Calculated properties

DFT (PBEsol) predicts that the Sr3BeN2O (110) surface (P4/mmm) (10.6 Å film) has a CBM depth below vacuum of 1.92 eV.
DFT (r2SCAN) gives Au_{Pt} in CaLaPt4 (F-43m) (1 in 16) a lattice parameter a of 7.759 angstrom, an average distance from the dopant site to its 6 nearest neighbors of 2.760 angstrom and a change in cell volume per atom of 0.677 %.